DFT results

At the DFT-r2SCAN level, the Ce_C defect in cubic C [Fd-3m, cubic] (charge-neutral) shows a nearest-neighbor Ce–C distance (4 C atoms) of 2.00 Å and a k_stretch(Ce–C) for the 4 nearest C atoms of 23.7 eV/Å².